Calculated properties

## Co4Pd3 in C2/m, (100) surface, 5.2 Å film
PBEsol results
DOS within ~0.2 eV of E_F: 1.248 states/eV per atom
spin polarization near E_F: -71.14 %
maximum spin magnetic moment on a single atom: 1.948 Bohr magnetons

## LaRh2As2 in P4/nmm, (100) surface, 6.5 Å film
PBE results
DOS within ~0.2 eV of E_F: 0.702 states/eV per atom

## (110) Cu surface, 3.8 Å slab
AM05 results
remark: doubtful
DOS within ~0.2 eV of E_F: 0.327 states/eV per atom

## (110) B2 TiCo surface in Pm-3m, #221, 6.3 Å slab
r²SCAN results
remark: doubtful
DOS within ~0.2 eV of E_F: 0.633 states/eV per atom
spin polarization near E_F: 0.13 %
maximum spin magnetic moment on a single atom: 1.303 Bohr magnetons